MgZnSn (F4̄3m) | the relaxation of a second structure type (r²SCAN) | calculated KS band gap (ZrBeSi prototype structure) 0.00 eV
half-Heusler lithium zinc arsenide (F4̄3m) | the relaxation of a second structure type (r²SCAN) | calculated KS band gap (ZrBeSi prototype structure) 1.23 eV
ZrRhAs (F4̄3m) | the relaxation of a second structure type (r²SCAN) | calculated KS band gap (ZrBeSi prototype structure) 0.00 eV